Tl2UPuSe4 (space group P2/m) was studied in r2SCAN+rVV10, where its hole mass along the b-axis equals 4.2 mₑ, its hole effective mass at 5° from the normal to the bc plane equals 6.0 mₑ and its effective mass of holes at 5° to the c-axis equals 19 mₑ.
Within DFT-r2SCAN, K2SeO4 (space group #70) is found to have a c-axis hole mass mh,c of 6.6 mₑ, a hole mass along the b-axis of 10 mₑ and an a-axis hole effective mass of 18 mₑ.
La3ONTe2 (space group #62) was studied in r2SCAN+rVV10, where its hole mass along the b-axis equals 0.33 mₑ, its c-axis hole mass mh,c equals 2.5 mₑ and its a-axis hole effective mass equals 4.6 mₑ.
Within r2SCAN+rVV10, CsKAgBr3 (space group #11) is found to have a hole mass along the b-axis of 2.2 mₑ and a hole effective mass at 2° from [101] of 4.1 mₑ.